Computed values

HSE06 on r²SCAN+rVV10 geometries gives polar o-phase (Pca21) HfO2 containing uncompensated O vacancies at a site concentration of 3.12% ((001) film at 0% biaxial strain, Hf32O62 cell, uniform polarization reversal through the tetragonal structure) a calculated band gap (at the transition state) of 2.32 eV.

HISS gives F on O's site in amorphous In-Zn oxide (In:Zn = 5:1) (at an O site originally bonded to In at 2.04 Å, In at 2.11 Å, In at 2.15 Å) (remark: a learned potential made the glass; not checked against measurements; one site in one model; includes a lasting rearrangement of the glass) a transition level below conduction band (+1/-1) of -1.47 eV.

optB88-vdW//rev-vdW-DF2 gives the reaction CH2CO* → CH2C* + O* on Ir(111) (remark: the same calculation in rev-vdW-DF2 missed its lab check) an activation barrier from the adsorbed reactant of 1.35 eV and an energy of the transition state relative to the gas-phase reactant of -0.40 eV.

HSE06 predicts that a vacancy of O in hexagonal La2O3 [P-3m1] (charge +1, spin 1/2, on the O site with 6 La at a mean 2.73 Å, about D3d symmetry, nucleus: La with 7 O at 2.35 to 2.75 Å, 3.82 Å from the atom with the most spin, mean of 6 alike) has a net spin on the atom (in its Voronoi cell) of 0.001 electrons.

r²SCAN+rVV10 predicts that a free-standing (110) film of 8 cation layers cut from monoclinic (P21/c) ZrO2 (at -1.5% biaxial strain, bare) (remark: not checked against measurements) has a mean cation Bader charge in cation layer 1 (counted from the surface, mean of both faces) of 2.59 e, a mean cation Bader charge in cation layer 2 (counted from the surface, mean of both faces) of 2.65 e, a mean cation Bader charge in cation layer 3 (counted from the surface, mean of both faces) of 2.67 e and a mean cation Bader charge in cation layer 4 (counted from the surface, mean of both faces) of 2.67 e.

r2SCAN gives a free-standing (100) slab, 1.04 nm thick, of ruthenium monoaluminide (RuAl) [Pm-3m, cubic] (7 atomic layers, Al-terminated on both sides, ordered H adlayer of 5.6 atoms/nm² on the top surface, T = 300 K, transport along [010], projected onto atomic spheres) a share of the ballistic conductance (on the adsorbed H) of 0.3 %, a share of the ballistic conductance (layer 1 from the top, Al) of 1.2 %, a share of the ballistic conductance (layer 2 from the top, Ru) of 35.3 %, a share of the ballistic conductance (layer 3 from the top, Al) of 1.1 %, a share of the ballistic conductance (layer 4 from the top, Ru) of 42.1 % and a share of the ballistic conductance (layer 5 from the top, Al) of 0.9 %.

RPBE//r²SCAN+rVV10 gives the reaction AlI3* → Al vacancy + AlI3(g) at a top Al atom (originally bonded to 3 F and 3 O) on fluorinated α-Al2O3 (0001) surface with an F coverage of 10.2 nm⁻² (reconstructed surface, 1.37 nm² cell) (remark: not checked against measurements; a state may be metastable; the starting site has a lower form; the surface has many rebuilt forms, and lower ones may exist) a desorption energy of the etch product of 1.14 eV.

harmonic transition-state theory on RPBE//rev-vdW-DF2 predicts that the elementary step Ti(NH)I4* → TiI4* + NH* on TiN(100) with mixed N/Ti termination (remark: an adsorbed state has a lower form, perhaps behind a barrier; the saddle has no imaginary mode on a rigid slab; a lower minimum than the products' lies just after the saddle) has a log10 of the backward rate constant in s⁻¹ (300 °C, per site at unit coverages) of 4.5.

ωB97M-V/SMD//B3LYP-D4 predicts that Si-N bond breaking by H2O (H3PO4-assisted, aqueous, Si3N4 cluster model Si(OH)3-NHSiH3) (1 M etchant, 3 more waters treated explicitly, associative channel) (remark: this method missed its lab check) has an electronic energy of the product complex relative to the separated reactants of -90.0 kJ/mol.

r²SCAN+rVV10 predicts that one N2 molecule in densified SiO2 glass (TS geometry at one supercell's bottleneck, ringed by 8 Si and 8 O atoms and centred 1.95 Å from the nearest atom of the empty host, with a closest N–O contact of 2.39 Å) (remark: the glass is a bond-switching model) has a harmonic wavenumber of the guest with the glass held still (highest mode) of 2480 cm-1, a harmonic wavenumber of the guest with the glass held still (2nd highest mode) of 330 cm-1, a harmonic wavenumber of the guest with the glass held still (3rd highest mode) of 270 cm-1, a harmonic wavenumber of the guest with the glass held still (4th highest mode) of 200 cm-1 and a harmonic wavenumber of the guest with the glass held still (5th highest mode) of 140 cm-1.

LDA gives orthorhombic gadolinium scandium oxide a static dielectric constant (at 0 K) of 24.0.

r²SCAN-D4//PBE0-D3(BJ) predicts that the gas-phase reaction BH2(SiMe3) → BH + SiHMe3 (remark: not checked against measurements; the program warned about an electronic state) has a reaction enthalpy at 298 K of 336.5 kJ/mol.

r2SCAN gives an O atom (bonded to 1 In, 2 Ga and 1 Zn; 2.75 Å from the defect) at interstitial H (charge +1; as a hydroxyl; nearest metals Ga at 2.5 Å, Ga at 2.6 Å, In at 2.6 Å, In at 2.7 Å and In at 2.7 Å) in amorphous InGaZnO4 generated with a cooling rate of 3 K/ps (remark: such values missed their lab check; a learned potential made the glass) a quadrupole coupling C_Q of ¹⁷O of 2.49 MHz and a field-gradient asymmetry η of 0.60.

r²SCAN+rVV10 gives polar orthorhombic (Pca21) Hf0.5Zr0.5O2 with Al on 12.5% of the cation sites and compensating vacancies on 3.12% of the O sites ((001) film at 0% biaxial strain, one quasi-random Hf14Zr14Al4O62 cell, single domain, axis 1 the long one and 3 along the polarization as counted from fluorite) (remark: not checked against measurements; a more distorted form of the stress-free polar phase is lower; linear only in small strains) an elastic constant C44 of 77 GPa, an elastic constant C55 of 40 GPa and an elastic constant C66 of 70 GPa.

r²SCAN+rVV10 gives the reaction CH3* + H* → CH2* + H2(g) (elimination from an adsorbed fragment; the group's H leaves with the other site's H) at two neighbouring top atoms (Ga-CH3 and Ga-H) on (0001) surface of GaN, hydrogen-terminated away from the reaction site (H adatoms at 0.75 per surface atom, 1.05 nm² cell) a Bader charge of the reacting Ga atom at the transition state of 1.61 e and a Bader charge of the reacting C atom at the transition state of -0.83 e.

PBE0-D3(BJ)//ωB97X-D3(BJ) predicts that gaseous VEtCl3 (name: trichloro(ethyl)vanadium) (remark: not checked against measurements) has a vertical ionization energy of 8.76 eV, an adiabatic ionization energy of 8.54 eV, a vertical electron affinity of 2.74 eV, an adiabatic electron affinity of 3.21 eV and an anion vertical detachment energy of 3.64 eV.